Simulation summary

Crystal	Symmetry	System	Method	Ionization potential [eV]
monoclinic BaGaTaO5	C2/c, monoclinic	(010) slab, 9.4 Å film	HSE12	6.24
Tl2CO3	C2/m	(001) surface, 19.2 Å film	r2SCAN	5.78